First-principles data

theta-aluminium oxide, (Ga_Al + V_Al) complex, charge -2, spin 1/2, on the Al site with 4 O at a mean 1.77 Å and the Al site with 4 O at a mean 1.77 Å, about C1 symmetry, nucleus: Al with 6 O at 1.84 to 1.97 Å, part of the defect, 3.54 Å from the atom with the most spin
functional: DD-PBE0 on HSE06 geometries
²⁷Al quadrupolar coupling constant: 5.73 MHz
spin density integrated over the atom's Voronoi cell: 0.000 electrons

Nb_4 on clean TiC(100), lowest-energy structure found, unreacted with the surface
functional: PBEsol
remark: the same calculation in r2SCAN+rVV10 missed its lab check; the program warned about an electronic state
mean adsorption energy per atom relative to free atoms (positive = exothermic): 6.52 eV

amorphous SiO2 with 4.1 OH per nm², etch step (*O)SiF3 + HF(g) + NH3(g) → *OH + NH3(g) + SiF4(g) (HF breaking the last Si-O back bond, with NH3 as the proton's relay; once the site has reacted with 1 HF), at a site where one Si atom starts bonded to F at 1.56, F at 1.57, F at 1.57, O at 1.59 Å, 1.45 nm² cell
functional: rev-vdW-DF2//r2SCAN+rVV10
remark: not checked against measurements; a better way to the gas may need less; one patch of a glass that a learned potential made; one site of one small amorphous model; the product is barely a minimum; the surface is metastable, as it has a lower form
energy change on desorption of both gaseous products: 1.00 eV

amorphous 3:1:1 indium-gallium-zinc oxide, O atom (bonded to 1 In, 1 Ga and 1 Zn; 2.36 Å from the defect) at an O vacancy (charge +2; the missing O was bonded to 2 In and 1 Ga; nearest metals Ga at 2.1 Å, In at 2.2 Å, In at 2.3 Å, In at 3.2 Å and Zn at 3.3 Å)
functional: r²SCAN
remark: not checked against measurements; a learned potential made the glass; includes a lasting rearrangement of the glass; without the cell's charged background, about 0.2 eV higher per unit of positive charge; with the core hole its sign may differ
initial-state O 1s core-level shift (CLS) from the mean O binding energy in the defect-free film: 0.41 eV
O 1s binding energy shift in the initial-state approximation, relative to the same atom without the defect: 0.25 eV

CCHCHCHCC* → CCCHCHCC* + H* on the Si/Ti-terminated C54-TiSi2(131) surface (lattice parameters a < b < c)
functional: RPBE//rev-vdW-DF2
remark: not checked against measurements
reaction energy E_rxn, non-interacting separate adsorbates: 0.36 eV

GeO2/Ge(001), O atom (bonded to 2 Ge at 1.74 to 1.76 Å with an angle of 128°; 4.2 Å from the defect's centre; at the interface) at a Ge dangling bond (backed by three Ge) (charge 0; spin moment 1 μB; 1.4 Å into the Ge from the interface) in a stack
functional: HSE06 ΔSCF
remark: atoms' shifts narrowly missed their lab check; one small model of the interface; the mean of any spin-split line
O 1s core-level shift with respect to the mean binding energy in the interior of a-GeO2 without the defect: -0.73 eV

SiO2/Si(001), O atom (bonded to 2 Si at 1.64 to 1.65 Å with an angle of 153°; 3.9 Å from the defect's centre; 0.3 Å into the Si from the interface) at a Si dangling bond (backed by three Si, a model of the Pb1 centre) with added S (charge 0; spin moment 1 μB; 0.3 Å into the Si from the interface) in a stack
functional: PBEsol ΔSCF on HSE06 geometries
remark: atoms' shifts narrowly missed their lab check; one small model of the interface; includes this model's interface dipole
oxygen 1s chemical shift excluding final-state screening, referred to the average photoemission line inside the amorphous SiO2 film without the defect: 0.09 eV
screening contribution to the O 1s binding-energy shift with respect to the average inside the a-SiO2 without the defect: -1.44 eV

the reaction SiH4* → SiH3* + H* on Si-terminated tetragonal MoSi2(112) precovered with 6.5 Br per nm², 1.24 nm² cell
functional: r2SCAN+rVV10//rev-vdW-DF2
remark: the same calculation in rev-vdW-DF2 missed its lab check on clean surfaces' barriers; the layer has a lower arrangement that the search missed; the surface itself rearranges; the layer rearranges into a higher form than its reference, and a lower one may exist
apparent activation energy relative to the gas-phase reactant: 0.26 eV
change in apparent activation energy relative to the clean surface, both measured from the gas phase: 0.10 eV

SiHCl3* → SiCl3* + H* on a NiSi(111) slab (Ni/Si-terminated) with a preadsorbed EtCp coverage of 1.9 nm⁻², cell cross-section 1.54 nm^2
functional: harmonic transition-state theory on RPBE//rev-vdW-DF2
remark: the saddle is mainly another motion than the bond's breaking; may be too fast, as any rise to the separated fragments isn't counted; the reactant is unbound in this method, so this means little
log10 of the forward rate constant in s⁻¹ at 200 °C: 8.4
log10 of the forward rate constant in s⁻¹ at 300 °C: 9.1
log10 of the forward rate constant in s⁻¹ at 400 °C: 9.5

Nb diffusion along the (11-22)[1-100] symmetric tilt grain boundary in hcp Ru
functional: r²SCAN
remark: this method missed its lab check
energy barrier for migration along [1-100] of the pair formed by Nb on a Ru site and a Ru vacancy: 2.23 eV
energy barrier for migration along [11-2-3] of the pair formed by Nb on a Ru site and a Ru vacancy: 1.69 eV

CH3CH2I on Cl-precovered Mo(110) (8.9 Cl/nm²), cell cross-section 1.12 nm^2
functional: optB88-vdW//rev-vdW-DF2
remark: the same calculation in rev-vdW-DF2 missed its lab check on clean surfaces; it binds differently on the clean surface
E_ads − E_ads(clean surface), positive if weaker: 0.98 eV

the aqueous equilibrium [Pb(C3H4N2)(H2O)5]²⁺ + C3H4N2 ⇌ [Pb(C3H4N2)2(H2O)4]²⁺ + H2O, ligand, in any protonation state: pyrazole
functional: ωB97M-V/SMD//B3LYP-D4 with 12 explicit outer waters
remark: this method missed its lab check; the method's mean absolute error on like measurements is 2.5 log units
log10 of the stability constant at 25 °C: 0.8
standard reaction Gibbs energy at 25 °C: -4.6 kJ mol⁻¹